First-principles data

compound; space group; system; functional; result
NiTeO3; Pnma, orthorhombic; -; r2SCAN+U; formation energy -1.2 eV/atom
CsCdSb; Cmcm, orthorhombic; -; r2SCAN+rVV10; "density 5.59 g/cm³; energy above competing phases 31 meV/atom; cohesive energy 2.14 eV/atom; states at Fermi level 0.09 per eV per atom"
NiMnO2; R-3m, rhombohedral; transition: Néel; r2SCAN+U fit to orders, Monte Carlo; Néel temperature by the fit to orders 279 K
LaRu4AlGe3; I4mm; -; r²SCAN; net magnetic moment 0.0 μB/atom
MgIO4(IO3); C2; -; r²SCAN; "density 4.66 g/cm³; cohesive energy 3.18 eV/atom"
Cs2NaMnCl6; P42/mnm, tetragonal; -; GGA-PBE; formation energy -1.6 eV/atom
Er3Mo2B10; P6/mmm, hexagonal; -; GGA-PBE; "shear modulus 196 GPa; Young's modulus 453 GPa"
CoThN2; P4/mmm; -; r²SCAN; formation energy -1.1 eV/atom